LDA on r²SCAN+rVV10 geometries gives a vacuum-separated HfO2 (001) slab containing 6 cation planes and constructed from the antipolar orthorhombic structure (space group Pbca) (indexed on a 10.0 × 5.2 × 5.0 Å cell, bare, doped with 2 N for O and 1 O vacancy per 52 Å² cell, dopants in the middle layers) (remark: not checked against measurements; includes a rearrangement of a face) an energy of solution of nitrogen from NH3, releasing H2O of 3.143 eV per N and an absolute change on doping in the vacuum-level difference between the two faces of 2.12 eV.
one-shot HSE06 on r²SCAN+rVV10 orbitals and geometries gives a free-standing ZrO2 slab (parent phase: tetragonal P42/nmc, orientation: (101), cation layers: 6) (indexed on a 3.6 × 3.6 × 5.2 Å cell, with 2 H2O taken up on each face, doped with 2 N for O and 1 O vacancy per 45 Å² cell, dopants in the middle layers) (remark: not checked against measurements) an energy of solution of nitrogen from NH3, releasing H2O of 2.715 eV per N.